Calculated properties

According to PET-OMat-S (machine-learned potential), Ga8N7Sb (No. 121) has a lowest zone-center optical phonon frequency (negative if imaginary) of 85.78 cm-1.
At the rVV10 level, C10H10Cl4N2Pt (No. 12) (at 6 gigapascals) shows a lowest zone-center optical phonon frequency (negative if imaginary) of 72.38 cm-1.
At the PET-OMat-S (machine-learned potential) level, Ag3AsSSe3 (No. 8) shows a lowest zone-center optical phonon frequency (negative if imaginary) of 28.88 cm-1.
According to SevenNet-0 (machine-learned potential), Zr4PtIn3 (P4/mmm) has a lowest zone-center optical phonon frequency (negative if imaginary) of 37.69 cm-1.
According to MACE-MPA-0 (machine-learned potential), Ag2ZnSiTe4 (I-42m) has a lowest zone-center optical phonon frequency (negative if imaginary) of 37.59 cm-1.
At the PET-OMat-S (machine-learned potential) level, MgCdSnPbS4 (No. 82) shows a lowest zone-center optical phonon frequency (negative if imaginary) of 48.31 cm-1.
According to DFT (PBEsol), Zn3Sn2Se2Te3 (No. 12) has a lowest zone-center optical phonon frequency (negative if imaginary) of -78.38 cm-1.
At the rigid-ion Morse (force field) level, CaTi2O5 (No. 2) shows a lowest zone-center optical phonon frequency (negative if imaginary) of 110.5 cm-1.
At the DFT (PBEsol) level, PdNi5 (No. 189) shows a lowest zone-center optical phonon frequency (negative if imaginary) of 131.3 cm-1.
At the DFT (PBEsol) level, Li3AgI4 (No. 38) shows a lowest zone-center optical phonon frequency (negative if imaginary) of 23.37 cm-1, a relative permittivity ε_r (electronic contribution, averaged over directions) of 3.754 and a zero-frequency electronic refractive index (directional average) of 1.938.
At the rVV10 level, C2H6Cl5TaTe (No. 36) (at 2 gigapascals) shows a lowest zone-center optical phonon frequency (negative if imaginary) of 10.63 cm-1.
At the PET-OMat-S (machine-learned potential) level, Ba3SrRh2O9 (No. 164) shows a lowest zone-center optical phonon frequency (negative if imaginary) of -117.8 cm-1.
According to DFT (PBEsol), Ag2Zn3Tl3 (No. 155) has a lowest zone-center optical phonon frequency (negative if imaginary) of 19.60 cm-1.
At the DFT (PBEsol) level, Cd2HgS2Te (No. 44) shows a lowest zone-center optical phonon frequency (negative if imaginary) of 29.75 cm-1.
According to PET-OMAD-S (machine-learned potential), Ir4Al5Ge (No. 65) has a lowest zone-center optical phonon frequency (negative if imaginary) of -36.03 cm-1.
At the DFT (PBEsol) level, Nb2BiS6 (No. 12) shows a lowest zone-center optical phonon frequency (negative if imaginary) of -26.26 cm-1.
According to MACE-MPA-0 (machine-learned potential), BaAl2HfO6 (P4/mmm) has a lowest zone-center optical phonon frequency (negative if imaginary) of -181.1 cm-1.
According to DFT (PBEsol), MgIn2CdCl6 (No. 146) has a lowest zone-center optical phonon frequency (negative if imaginary) of 29.19 cm-1, a relative permittivity ε_r (electronic contribution, averaged over directions) of 4.223 and a zero-frequency electronic refractive index (directional average) of 2.055.
At the MACE-MPA-0 (machine-learned potential) level, In4AlP3Sb2 (No. 44) shows a lowest zone-center optical phonon frequency (negative if imaginary) of 36.25 cm-1.
According to PET-OMat-S (machine-learned potential), NbWCoCu (Pmm2) has a lowest zone-center optical phonon frequency (negative if imaginary) of 26.66 cm-1.
At the SevenNet-0 (machine-learned potential) level, ZrCuSi (P63/mmc) shows a lowest zone-center optical phonon frequency (negative if imaginary) of 51.44 cm-1.
At the PET-OMat-S (machine-learned potential) level, ZrNbAg12Sb2 (No. 139) shows a lowest zone-center optical phonon frequency (negative if imaginary) of 38.32 cm-1.
According to PET-OMAD-S (machine-learned potential), Sc4ZrCd5 (No. 123) has a lowest zone-center optical phonon frequency (negative if imaginary) of 53.30 cm-1.
At the rVV10 level, C4H12Br6O4Ta2 (P-1) (at 1.5 GPa) shows a lowest zone-center optical phonon frequency (negative if imaginary) of 32.22 cm-1.